When InBN₂ in I-42d is calculated with optB86b-vdW, the volume is 9.7 Å³ per atom.
We ran HSE06 hybrid DFT on MgTi₅ in P-6m2 (under 5 GPa) and found that its volume is 17.1 Å³ per atom.